Simulation summary

Q: What does DFT-r2SCAN give for an O atom (bonded to 2 Ga and 1 Zn; 3.94 Å from the defect) at an O vacancy (charge 0; the missing O was bonded to 2 Ga and 1 Zn; nearest metals Ga at 1.5 Å, Ga at 1.7 Å, Zn at 2.2 Å, Ga at 3.2 Å and Ga at 3.3 Å) in amorphous GaZnO_x (Ga/Zn = 2/1) (remark: such values missed their lab check; a learned potential made the glass)?
A: The ¹⁷O QCC (C_Q) is 4.98 MHz and the quadrupolar asymmetry parameter η<sub>Q</sub> is 0.73.

Q: What does LAK on r2SCAN geometries give for an O atom (bonded to 4 In; 3.53 Å from the defect) at interstitial H (charge +1; as a hydroxyl; nearest metals In at 2.5 Å, In at 2.5 Å, In at 2.7 Å, In at 2.8 Å and In at 2.9 Å) in In<sub>2</sub>O<sub>3</sub> with an amorphous structure (remark: such values missed their lab check; a learned potential made the glass)?
A: The ¹⁷O QCC (C_Q) is 1.72 MHz.

Q: What does DFT-r2SCAN give for an O atom (bonded to 3 In and 1 Ga; to 2 In and 1 Ga without the defect; 3.70 Å from the defect) at interstitial H (charge +1; as a hydroxyl; nearest metals Zn at 2.5 Å, In at 2.7 Å, In at 2.7 Å, In at 2.7 Å and Zn at 2.9 Å) in In-Ga-Zn oxide (amorphous, 2:1:3 metal atomic ratio) (remark: such values missed their lab check; a learned potential made the glass; includes a lasting rearrangement of the glass)?
A: The ¹⁷O QCC (C_Q) is -2.35 MHz and the quadrupolar asymmetry parameter η<sub>Q</sub> is 0.34.

Task: estimate the r2SCAN with semicore states result for an O atom (bonded to 2 In and 2 Zn at 1.92 to 2.18 Å) in In-Ga-Zn oxide (amorphous, 3:1:2 metal atomic ratio) (defect-free, melt-quenched sample 5) (remark: such values missed their lab check; a learned potential made the glass).
Answer: ¹⁷O QCC (C_Q) -0.65 MHz

Q: What does HSE06 on r2SCAN geometries give for an O atom (bonded to 3 In and 1 Ga; 3.52 Å from the defect) at an O vacancy (charge +2; the missing O was bonded to 3 In and 1 Zn; nearest metals In at 2.1 Å, In at 2.2 Å, Zn at 2.4 Å, In at 2.8 Å and Zn at 3.5 Å) in In-Ga-Zn oxide (amorphous, 1:1:2 metal atomic ratio) (remark: such values missed their lab check; a learned potential made the glass; includes a lasting rearrangement of the glass)?
A: The ¹⁷O QCC (C_Q) is 1.77 MHz.

Q: What does HSE06 on r2SCAN geometries give for an O atom (bonded to 1 In and 3 Zn; 3.61 Å from the defect) at interstitial H (charge +1; as a hydroxyl; nearest metals Ga at 2.3 Å, Ga at 2.7 Å, Zn at 2.7 Å, In at 2.8 Å and Zn at 3.0 Å) in a-InGaZnO<sub>4</sub> obtained at a quenching rate of 270 K ps⁻¹ (remark: such values missed their lab check; a learned potential made the glass)?
A: The ¹⁷O QCC (C_Q) is 2.65 MHz.

Task: estimate the LAK on r2SCAN geometries result for an O atom (bonded to 1 Ga and 2 Zn; 3.26 Å from the defect) at an O vacancy holding one H (charge -1; as H on metal; the missing O was bonded to 1 Ga and 3 Zn; nearest metals Zn at 1.7 Å, Zn at 1.8 Å, Zn at 2.3 Å, Ga at 2.8 Å and In at 3.5 Å) in amorphous In-Ga-Zn oxide (In:Ga:Zn = 1:2:1) (remark: such values missed their lab check; a learned potential made the glass; metals trap two of the electrons, and in HSE06 such forms are almost never as stable as charge +1).
Answer: ¹⁷O QCC (C_Q) 3.57 MHz

Q: What does HSE06 on r2SCAN geometries give for an O atom (bonded to 3 Ga at 1.83 to 2.01 Å) in amorphous Ga2O3 (defect-free, quenched sample 3) (remark: such values missed their lab check; a learned potential made the glass)?
A: The ¹⁷O QCC (C_Q) is 6.10 MHz.

Task: estimate the LAK on r2SCAN geometries result for an O atom (bonded to 1 In and 2 Zn; 2.59 Å from the defect) at interstitial H (charge -1; as H on metal; nearest metals Zn at 1.7 Å, Zn at 1.7 Å, In at 2.8 Å, Ga at 3.0 Å and Zn at 3.4 Å) in amorphous In-Ga-Zn oxide (In:Ga:Zn = 1:1:4) (remark: such values missed their lab check; a learned potential made the glass; usually not the lowest form at this charge).
Answer: ¹⁷O QCC (C_Q) 3.61 MHz

Q: What does DFT-r2SCAN give for an O atom (bonded to 1 In and 2 Zn; to 2 In and 2 Zn without the defect; 2.87 Å from the defect) at interstitial H (charge -1; as H on metal; nearest metals Zn at 1.7 Å, Ga at 1.7 Å, Zn at 2.8 Å, Zn at 2.9 Å and Ga at 3.1 Å) in amorphous In-Ga-Zn oxide (In:Ga:Zn = 5:1:3) (remark: such values missed their lab check; a learned potential made the glass; usually not the lowest form at this charge; includes a lasting rearrangement of the glass)?
A: The ¹⁷O QCC (C_Q) is 4.27 MHz and the quadrupolar asymmetry parameter η<sub>Q</sub> is 0.84.

Q: What does DFT-r2SCAN give for an O atom (bonded to 1 Ga and 3 Zn at 1.97 to 2.05 Å) in In-Ga-Zn oxide (amorphous, 1:3:6 metal atomic ratio) (defect-free, melt-quenched sample 4) (remark: such values missed their lab check; a learned potential made the glass)?
A: The ¹⁷O QCC (C_Q) is 1.48 MHz and the quadrupolar asymmetry parameter η<sub>Q</sub> is 0.19.

Q: What does DFT-r2SCAN give for an O atom (bonded to 4 In; 2.72 Å from the defect) at an O vacancy holding one H (charge +1; as H on metal; the missing O was bonded to 3 In; nearest metals In at 2.1 Å, In at 2.3 Å, In at 2.4 Å, In at 2.9 Å and Zn at 3.2 Å) in amorphous In-Ga-Zn oxide (In:Ga:Zn = 10:1:1) (remark: such values missed their lab check; a learned potential made the glass)?
A: The ¹⁷O QCC (C_Q) is 4.42 MHz and the quadrupolar asymmetry parameter η<sub>Q</sub> is 0.36.

Task: estimate the DFT-r2SCAN result for an O atom (bonded to 2 In and 1 Ga; to 2 In and 2 Ga without the defect; 3.91 Å from the defect) at interstitial H (charge +1; as a hydroxyl; nearest metals In at 2.7 Å, In at 2.7 Å, Ga at 2.8 Å, In at 2.8 Å and In at 2.9 Å) in amorphous In-Ga oxide (In:Ga = 1:1) (remark: such values missed their lab check; a learned potential made the glass; includes a lasting rearrangement of the glass).
Answer: ¹⁷O QCC (C_Q) 4.92 MHz and quadrupolar asymmetry parameter η<sub>Q</sub> 0.44

Task: estimate the LAK on r2SCAN geometries result for an O atom (bonded to 1 In, 1 Ga and 1 Zn at 1.81 to 2.05 Å) in In-Ga-Zn oxide (amorphous, 3:1:1 metal atomic ratio) (defect-free, melt-quenched sample 2) (remark: such values missed their lab check; a learned potential made the glass).
Answer: ¹⁷O QCC (C_Q) 3.78 MHz

Task: estimate the HSE06 on r2SCAN geometries result for an O atom (bonded to 1 In and 2 Ga; 2.68 Å from the defect) at interstitial H (charge +1; as a hydroxyl; nearest metals In at 2.4 Å, Ga at 2.5 Å, Ga at 2.6 Å, Ga at 2.8 Å and Ga at 3.0 Å) in In-Ga-Zn oxide (amorphous, 1:4:1 metal atomic ratio) (remark: such values missed their lab check; a learned potential made the glass).
Answer: ¹⁷O QCC (C_Q) 6.03 MHz

Task: estimate the DFT-r2SCAN result for an O atom (bonded to 3 In at 2.07 to 2.19 Å) in amorphous In-Ga-Zn oxide (In:Ga:Zn = 2:1:1) (defect-free, quenched sample 5) (remark: such values missed their lab check; a learned potential made the glass).
Answer: ¹⁷O QCC (C_Q) 4.93 MHz and quadrupolar asymmetry parameter η<sub>Q</sub> 0.63

Task: estimate the DFT-r2SCAN result for an O atom (bonded to 2 In and 1 Ga; 3.77 Å from the defect) at an O vacancy holding two H (charge 0; as two H on metals; the missing O was bonded to 2 In, 1 Ga and 1 Zn; nearest metals In at 1.8 Å, Ga at 2.1 Å, Zn at 2.4 Å, In at 2.4 Å and In at 3.4 Å) in In-Ga-Zn oxide (amorphous, 2:3:1 metal atomic ratio) (remark: such values missed their lab check; a learned potential made the glass).
Answer: ¹⁷O QCC (C_Q) 5.40 MHz and quadrupolar asymmetry parameter η<sub>Q</sub> 0.42

Q: What does LAK on r2SCAN geometries give for an O atom (bonded to 2 In and 2 Zn; 2.93 Å from the defect) at interstitial H (charge -1; as H on metal; nearest metals Zn at 1.7 Å, Zn at 1.8 Å, In at 2.8 Å, Zn at 2.9 Å and Zn at 3.1 Å) in amorphous In-Zn oxide (In:Zn = 1:1) (remark: such values missed their lab check; a learned potential made the glass; usually not the lowest form at this charge)?
A: The ¹⁷O QCC (C_Q) is -1.93 MHz.

Q: What does LAK on r2SCAN geometries give for an O atom (bonded to 2 In and 1 Ga; 2.52 Å from the defect) at interstitial H (charge -1; as H on metal; nearest metals In at 1.9 Å, In at 2.0 Å, Ga at 2.8 Å, Ga at 3.2 Å and In at 3.4 Å) in amorphous InGaO_x (In/Ga = 3/1) (remark: such values missed their lab check; a learned potential made the glass; usually not the lowest form at this charge)?
A: The ¹⁷O QCC (C_Q) is 4.70 MHz.

Task: estimate the HSE06 on r2SCAN geometries result for an O atom (bonded to 2 In and 1 Ga at 1.84 to 2.15 Å) in In-Ga-Zn oxide (amorphous, 2:2:1 metal atomic ratio) (defect-free, melt-quenched sample 8) (remark: such values missed their lab check; a learned potential made the glass).
Answer: ¹⁷O QCC (C_Q) 5.01 MHz

Task: estimate the DFT-r2SCAN result for an O atom (bonded to 2 In and 1 Zn; to 3 In and 1 Zn without the defect; 2.40 Å from the defect) at an O vacancy holding one H (charge -1; as H on metal; the missing O was bonded to 3 In and 1 Ga; nearest metals Ga at 1.6 Å, In at 2.2 Å, In at 2.4 Å, In at 2.5 Å and Ga at 3.4 Å) in In-Ga-Zn oxide (amorphous, 2:1:2 metal atomic ratio) (remark: such values missed their lab check; a learned potential made the glass; it may ionize in a larger cell; metals trap two of the electrons, and in HSE06 such forms are almost never as stable as charge +1; includes a lasting rearrangement of the glass).
Answer: ¹⁷O QCC (C_Q) 5.05 MHz and quadrupolar asymmetry parameter η<sub>Q</sub> 0.60

Q: What does DFT-r2SCAN give for an O atom (bonded to 2 In and 1 Ga; 2.65 Å from the defect) at an O vacancy (charge +2; the missing O was bonded to 3 Ga; nearest metals Ga at 2.0 Å, Ga at 2.2 Å, Ga at 2.3 Å, Ga at 3.2 Å and Ga at 3.9 Å) in amorphous InGaO_x (In/Ga = 1/5) (remark: such values missed their lab check; a learned potential made the glass)?
A: The ¹⁷O QCC (C_Q) is 5.52 MHz and the quadrupolar asymmetry parameter η<sub>Q</sub> is 0.54.

Q: What does HSE06 on r2SCAN geometries give for an O atom (bonded to 1 Ga and 2 Zn; to 1 Ga and 3 Zn without the defect; 3.82 Å from the defect) at interstitial H (charge +1; as a hydroxyl; nearest metals Zn at 2.3 Å, Zn at 2.4 Å, Zn at 2.5 Å, Zn at 2.7 Å and Zn at 2.7 Å) in amorphous GaZnO_x (Ga/Zn = 1/5) (remark: such values missed their lab check; a learned potential made the glass; includes a lasting rearrangement of the glass)?
A: The ¹⁷O QCC (C_Q) is 4.86 MHz.

Q: What does r2SCAN with semicore states give for an O atom (bonded to 2 In and 2 Zn at 1.94 to 2.23 Å) in In-Ga-Zn oxide (amorphous, 5:1:6 metal atomic ratio) (defect-free, melt-quenched sample 2) (remark: such values missed their lab check; a learned potential made the glass)?
A: The ¹⁷O QCC (C_Q) is 2.72 MHz.

Task: estimate the DFT-r2SCAN result for an O atom (bonded to 2 Ga and 1 Zn; 3.71 Å from the defect) at interstitial H (charge -1; as H on metal; nearest metals Zn at 1.8 Å, In at 1.8 Å, Ga at 2.6 Å, Zn at 2.9 Å and Zn at 3.0 Å) in amorphous In-Ga-Zn oxide (In:Ga:Zn = 1:3:2) (remark: such values missed their lab check; a learned potential made the glass; usually not the lowest form at this charge).
Answer: ¹⁷O QCC (C_Q) 5.03 MHz and quadrupolar asymmetry parameter η<sub>Q</sub> 0.25

Task: estimate the DFT-r2SCAN result for an O atom (bonded to 2 In and 2 Zn; 3.06 Å from the defect) at an O vacancy holding one H (charge +1; as H on metal; the missing O was bonded to 2 In, 1 Ga and 1 Zn; nearest metals In at 2.1 Å, Ga at 2.1 Å, In at 2.2 Å, Zn at 2.4 Å and Zn at 3.4 Å) in In-Ga-Zn oxide (amorphous, 4:1:1 metal atomic ratio) (remark: such values missed their lab check; a learned potential made the glass).
Answer: ¹⁷O QCC (C_Q) -1.26 MHz and quadrupolar asymmetry parameter η<sub>Q</sub> 0.68

Task: estimate the HSE06 on r2SCAN geometries result for an O atom (bonded to 3 In at 2.07 to 2.09 Å) in amorphous InZnO_x (In/Zn = 5/1) (defect-free, melt-quenched sample 2) (remark: such values missed their lab check; a learned potential made the glass).
Answer: ¹⁷O QCC (C_Q) 4.79 MHz

Q: What does HSE06 on r2SCAN geometries give for an O atom (bonded to 1 In and 3 Zn; 2.39 Å from the defect) at an O vacancy (charge +2; the missing O was bonded to 4 Zn; nearest metals Zn at 1.9 Å, Zn at 2.3 Å, Zn at 2.3 Å, Zn at 2.6 Å and Zn at 3.1 Å) in amorphous In-Zn oxide (In:Zn = 1:5) (remark: such values missed their lab check; a learned potential made the glass)?
A: The ¹⁷O QCC (C_Q) is 1.51 MHz.

Task: estimate the LAK on r2SCAN geometries result for an O atom (bonded to 2 In and 1 Ga; 2.63 Å from the defect) at an O vacancy (charge 0; the missing O was bonded to 1 In, 1 Ga and 1 Zn; nearest metals Ga at 1.5 Å, Zn at 1.6 Å, In at 2.1 Å, In at 3.2 Å and In at 3.4 Å) in amorphous In-Ga-Zn oxide (In:Ga:Zn = 4:2:3) (remark: such values missed their lab check; a learned potential made the glass).
Answer: ¹⁷O QCC (C_Q) 5.14 MHz